First-principles data

[DD-r2SCANH with spin-orbit coupling] rubidium hydrogen selenide (R3m): calculated band gap = 5.04 eV